{"compound": "RP Sr₄Ti₃O₁₀", "system": "(001) film clamped to the lattice of SrMoO3, space group Aea2, the ideal Ruddlesden-Popper cell's axes a ≤ b, single domain at 0 K and fixed strain", "method": "LDA", "remark": "the same calculation in r2SCAN+rVV10 missed its lab check; the cell is polar, so this may be a frozen ferroelectric's response", "mean zero-frequency dielectric permittivity ε(0)": 93.4, "through-thickness static relative permittivity": 29.1, "a-axis static dielectric constant": 126, "static dielectric constant along b": 126, "static dielectric tensor component ε_cc": 29.1}
{"compound": "rock-salt MgO with 4 Be for Mg in 16 formula units", "system": "one quasi-random cell, (001) film at +1% biaxial strain, space group P1, pseudocubic axes a ≤ b, single domain at 0 K and fixed strain", "method": "r2SCAN+rVV10 with PBEsol's Born charges and ε∞", "remark": "this method missed its lab check; r2SCAN+rVV10 misses the rise in permittivity seen in real (Be,Mg)O films", "mean zero-frequency dielectric permittivity ε(0)": 9.79, "through-thickness static relative permittivity": 9.25, "a-axis static dielectric constant": 9.84, "static dielectric constant along b": 10.2, "static dielectric tensor component ε_cc": 9.28}
{"compound": "Ge-doped m-ZrO₂ (P21/c), 9.38 cat% Ge", "system": "cell and ions relaxed to zero stress, single Zr₂₉Ge₃O₆₄ SQS cell", "method": "r2SCAN", "ε_r^S (static, mean)": 20.0, "lowest principal static κ at fixed strain": 17.1, "intermediate principal static dielectric constant at constant strain": 20.5, "largest eigenvalue of the static dielectric tensor at fixed strain": 22.5}
{"compound": "rutile-type TiO₂", "system": "fully strained (101) epi film on IrO₂, SG P21/c, ideal rutile axes, single domain, 0 K, const. strain", "method": "PBEsol", "remark": "the same calculation in r2SCAN+rVV10 missed its lab check; functionals disagree over twofold along one direction; undoped rutile TiO2 comes out much too soft", "mean zero-frequency dielectric permittivity ε(0)": 423, "through-thickness static relative permittivity": 690, "a-axis static dielectric constant": 423, "static dielectric constant along b": 207, "static dielectric tensor component ε_cc": 640}